## monoclinic HfO2 (P21/c), C on O's site next to Si on Hf's site, charge -1, spin 1/2, on the O site with 4 Hf at a mean 2.20 Å, about C1 symmetry
DD-PBE0 on HSE06 geometries results
remark: this charge is never the stable one
sum of C atomic spin populations: 0.71 electrons
sum of Hf atomic spin populations: 0.10 electrons
sum of O atomic spin populations: 0.18 electrons
sum of Si atomic spin populations: 0.00 electrons

## a bilayer of ZrSSe (Se-Zr-S from the bottom) on ZrSe2 with its upper layer shifted 1/6 of the cell's long diagonal from AbC CbA stacking, sites lettered from the bottom, anions in capitals, strained to a common lattice, AbC AcB is at 1/3
r2SCAN+rVV10 results
remark: not checked against measurements
relative energy ΔE (reference: AbC AcB stacking): 42.47 meV per unit cell
interlayer distance between facing atomic planes: 3.458 Å
dipole potential step (upper vacuum relative to lower vacuum): 103.7 mV